Computed values

Calculations on KCl with r2SCAN+D3 yield a static dielectric constant ε0 of 4.5. Experimentally, it has a static permittivity of 4.68 (temperature doubtful, printed as about 20 K). With DFT (r2SCAN), we obtain for Sb2O3 in Fd-3m a heat of formation of -1.41 eV/atom. Measurements on Sb2O3 (Fd-3m) find a formation enthalpy of -336.8 kcal/mol for Sb4O6 (senarmontite, cubic). Calculations on monoclinic Na₂In₂SiS₆ in #9 with PBE+D3 yield a heat of formation of -0.88 eV/atom. With hybrid DFT (HSE06), we obtain for half-Heusler HfPtSn a heat of formation of -1.16 eV/atom.